Calculated properties

adsorbed Ta monomer on the p(2×2) buckled-dimer phase of clean Si(100), prior to any reaction with the substrate; DFT-PBEsol (remark: the same calculation in r2SCAN+rVV10 missed its lab check; may include a change of the surface itself); adatom adsorption energy vs. free atom, sign chosen so that positive means bound 7.57 eV